Calculations on H2 adsorbed on a full inhibitor layer of butylphosphonic acid (bound by BuPO3H2 + OH* → PC4H10O3* + H2O; 4.5 per nm²) on hydroxylated monoclinic ZrO2(-111), with 4.5 bridging OH per nm² (1.33 nm² cell) with transition-state theory on r2SCAN+rVV10 (remark: this method missed its lab check on layers' densities and losses; the reference surface relaxed to a lower form) yield a log10 of the prefactor of molecular desorption in s⁻¹ at 250 °C of 11.6, a log10(k$_{des}$/s⁻¹) for molecular desorption at 150 °C of 12.0, a log10(k$_{des}$/s⁻¹) for molecular desorption at 250 °C of 12.0, a log10(k$_{des}$/s⁻¹) for molecular desorption at 350 °C of 11.9 and a log10(k$_{des}$/s⁻¹) for molecular desorption at 450 °C of 11.8.